- HgZn2SeTe2 in Imm2: PBEsol V/N 28.2 Å³/atom
- Pb2ZrTiO6 (lead zirconate titanate 50/50) in I4mm: PET-OMAD-S (machine-learned potential) (remark: doubtful: the cell and its end members may not have kept one structure) energy relative to the composition-weighted average of PbTiO3 and PbZrO3 in their P4mm forms 3.520 meV/atom
- TiS2 (titanium(IV) sulfide) in P-3m1, atomically thin sheet, 3-layer slab: PBE+D3(BJ) cleavage energy 0.56 J/m^2
- TiNiGe2 in Pmn21: LDA theoretical band gap 0.00 eV
- In3GaO6 in R3: SevenNet-l3i5 (machine-learned potential) V/N 12.4 Å³/atom
- ZrTa in Cmmm, (010) surface plane, 14.3 Å thin film: r2SCAN+D3(BJ)-ATM+SOC workfunction 3.94 eV
- HfSnSe4 in C2/m, sheet, 2 layers: PBE+D3(BJ) average nearest-neighbour interatomic distance 2.688 Å, z_max − z_min of the atomic positions 9.345 Å, average layer-to-layer distance 6.142 Å
- Se3S in Im-3m: AM05 bulk modulus B0 82 GPa
- WMoGeSi3 in P4mm, substitutional Pb on the Ge site, site fraction 1/4: PBE density of states N(E) averaged over approximately EF ± 0.4 eV 0.202 states/eV per atom
- NbW2MoSe8 in P-6m2: GFN1-xTB (tight binding) density of states N(E) averaged over approximately EF ± 0.4 eV 0.298 states/eV per atom
- In2AlAs2Sb in P3m1: MACE-MPA-0 (machine-learned potential) bulk modulus B0 50 GPa
- Ti9WGe6 in Amm2: PBE unit cell dimension a 5.181 Å, lattice parameter b 12.92 Å, unit cell dimension c 7.676 Å
- Cu2O in Pn-3m, Cd substituting for Cu, 1 in 16: PBE (remark: doubtful) net spin magnetic moment per cell 0.238 μB, largest atomic spin magnetic moment 0.026 μB
- thortveitite-type magnesium diarsenate in C2/m, (110) surface plane, 10.3 Å thin film: HSE06 (remark: doubtful: the cells may differ in a second way, such as a distortion that only some of them made, so their differences needn't come from the stated change) theoretical minimum direct energy gap 5.008 eV
- NbWMo2Se8 in P-6m2, substitutional S on the Se site (site 4 of 4), site fraction 1/24: LDA density of states N(E) averaged over approximately EF ± 0.4 eV 0.236 states/eV per atom
- MgSn3O4 in I4mm: PBE+D3(BJ) V/N 16.9 Å³/atom